{"formula": "Ga2InAg3Se6", "sg": "I-4, tetragonal", "xc": "AMSET without the carriers' screening of phonons (r²SCAN's bands fitted to HSE06's, with spin-orbit coupling)", "relative contribution of polar optical phonons to electron scattering in the pure crystal at 600 K [%]": 92, "n-type power factor anisotropy at 600 K (AMSET, best-axis peak over worst-axis value at the same doping)": 1.0, "(S²σ)_max along the best-performing axis (n-type, T = 600 K, AMSET) [μW/(cm K²)]": 5.4, "electrical conductivity at an electron concentration of 10¹⁹ cm⁻³ and 600 K (AMSET) [S/cm]": 262, "electron drift mobility μ computed using AMSET at a carrier density of 10¹⁹ cm⁻³ and 600 K [cm²/(V s)]": 163}
{"formula": "Cu20Ge3Si3", "sg": "R3m, rhombohedral", "case": "(11-20) facet", "xc": "DFT (r2SCAN)", "WF [eV]": 4.71}
{"formula": "AuGa2", "sg": "Fm-3m", "xc": "r²SCAN, from the Fermi surface", "⟨ω_p⟩ [eV]": 7.81}
{"formula": "rock-salt AgCl", "sg": "Fm-3m", "xc": "DFT (r2SCAN)", "E_form [eV atom⁻¹]": -0.64, "measured": "formation enthalpy = -127.07 kJ/mol, or -0.65849 eV/atom (cerargyrite, 298 K)"}
{"formula": "Hf3CN", "sg": "R3m, rhombohedral", "xc": "DFT-PBEsol", "shear modulus [GPa]": 80, "Young modulus [GPa]": 211}
{"formula": "Ca5Zn4V6O24", "sg": "I4122", "xc": "r²SCAN+U", "B_0 [GPa]": 107}
{"formula": "CaGeN2", "sg": "Pca21, orthorhombic", "case": "(100) facet", "xc": "DFT (r2SCAN)", "surface energy σ [J m⁻²]": 1.07}
{"formula": "Ti8N7", "sg": "P4332, cubic", "xc": "DFT (r2SCAN)", "density [g cm⁻³]": 5.27, "signed distance to the hull of all other phases (positive above) [meV/atom]": 4, "atomization energy per atom [eV atom⁻¹]": 6.60, "DOS at E_F [per eV per atom]": 0.44}